Computed values

Calculations on HfTaGeO$_{6}$ (#44) with GGA-PBEsol yield a formation energy from the elements of -2.5 eV per atom.

Calculations on BaSrTi2O6 (Pm) with GGA-PBEsol yield a formation energy from the elements of -3.2 eV per atom.

Calculations on V$_{2}$S$_{3}$Se (#156) with MACE-MPA-0 (machine-learned potential) (remark: doubtful: it includes the strain energy of another functional's geometry) yield a formation energy from the elements of -0.8 eV per atom.

Calculations on WZrRuN3 (P-6) with PET-OMat-S (machine-learned potential) yield a formation energy from the elements of -0.2 eV per atom.

Calculations on Mn$_{2}$FeNi$_{9}$ (#123) with GGA-PBE yield a formation energy from the elements of -0.1 eV per atom.

Calculations on Ba2RuMnBi4 (I-4m2) with r²SCAN (remark: doubtful: it includes the strain energy of another functional's geometry) yield a formation energy from the elements of -0.2 eV per atom.

Calculations on KLaAl$_{2}$Ge$_{2}$ (#25) with PET-MAD-S 1.6 (machine-learned potential) yield a formation energy from the elements of -0.4 eV per atom.

Calculations on NaAuTe (#129) with r²SCAN yield a formation energy from the elements of -0.5 eV per atom.

With MACE-MPA-0 (machine-learned potential), we obtain for ZrNi3GeSi3 (Pm) a formation energy from the elements of -0.4 eV per atom.

Calculations on Zr$_{2}$CoAuSn$_{2}$ (#160) with GGA-PBEsol yield a formation energy from the elements of -0.7 eV per atom.

With SevenNet-0 (machine-learned potential), we obtain for GaInN$_{2}$ (#12) a formation energy from the elements of 0.1 eV per atom.

Calculations on InLiO (#123) with GGA-PBEsol yield a formation energy from the elements of -1.2 eV per atom.

With GGA-PBEsol, we obtain for SrAg$_{4}$PBi (#160) a formation energy from the elements of -0.2 eV per atom.

With SevenNet-0 (machine-learned potential), we obtain for CrZrCN (#160) (remark: not the ground state) a formation energy from the elements of -0.7 eV per atom.

With GGA-PBEsol, we obtain for InAlP$_{2}$ (#26) a formation energy from the elements of -0.4 eV per atom.

With AM05, we obtain for SnSiO$_{4}$ (#216) a formation energy from the elements of -1.8 eV per atom.

Calculations on MoW$_{2}$O$_{9}$ (#65) with GGA-PBEsol yield a formation energy from the elements of -2.1 eV per atom.

With GGA-PBE, we obtain for MgCd$_{4}$O$_{5}$ (#160) a formation energy from the elements of -1.3 eV per atom.

Calculations on Al$_{3}$InN$_{4}$ (#139) with PET-OMAD-S (machine-learned potential) yield a formation energy from the elements of -0.8 eV per atom.

Calculations on SnGeSb$_{4}$S$_{8}$ (#166) with r²SCAN (remark: doubtful: it includes the strain energy of another functional's geometry) yield a formation energy from the elements of -0.2 eV per atom.

Calculations on FeIn$_{2}$TiO$_{6}$ (#187) with LDA yield a formation energy from the elements of -2.2 eV per atom.

With PET-OMat-S (machine-learned potential), we obtain for TiPtAl$_{2}$ (#31) a formation energy from the elements of -0.7 eV per atom.

With GGA-PBE, we obtain for CuAlF$_{4}$ (#166) a formation energy from the elements of -2.3 eV per atom.

Calculations on filled skutterudite LaFe$_{4}$Sb$_{12}$ with r²SCAN (remark: doubtful: it includes the strain energy of another functional's geometry) yield a formation energy from the elements of -0.1 eV per atom.